First-principles data

compound  system  method  remark  energy of the final state relative to the neutral dangling bond alone, H2 in the gas and a hole at the valence edge of GaN [eV]
Ga3≡N• dangling bond near the Al2O3/GaN(0001) interface  1.0 Å into the GaN from interface 2, the N face, (000-1), of GaN against Al2O3, total charge +1, reaction: among the atoms of N-H + H on an anion, a step that breaks N-H, O-H, Al-O, Al-O and Al-O and forms N-H, O-Al and O-H  HSE06  one path at one site in one model; not checked against measurements  -4.16